Simulation summary

With transition-state theory on optB88-vdW//r2SCAN+rVV10, we obtain for bis(ethylcyclopentadienyl)ruthenium adsorbed on a full inhibitor layer of benzoic acid (bound by PhCOOH + OH* → C7H5O2* + H2O; 0.7 per nm²) on methylated amorphous SiO2 (a model of SiOCH), with 2.8 Si-CH3 and 1.4 OH per nm² (1.45 nm² cell, gas at 10 Pa) (remark: not checked against measurements; one patch of a glass that a learned potential made; the slab may have a lower form; with estimated vibrations) a log10(equilibrium coverage) of the molecularly adsorbed species at 250 °C, as a fraction of sites and with reactions neglected of -4.5.
With transition-state theory on ωB97M-V//r2SCAN+rVV10, we obtain for HfCl4 adsorbed on a full inhibitor layer of bis(dimethylamino)dimethylsilane (bound by SiMe2(NMe2)2 + H* → SiC4H12N* + C2H7N; 2.0 per nm²) on β-Si3N4(0001) with surface group densities of 6.0 nm⁻² (OH) and 6.0 nm⁻² (NH) (1.50 nm² cell, gas at 10 Pa) (remark: not checked against measurements; the slab has a lower form; with estimated vibrations) a log10(equilibrium coverage) of the molecularly adsorbed species at 250 °C, as a fraction of sites and with reactions neglected of -4.8.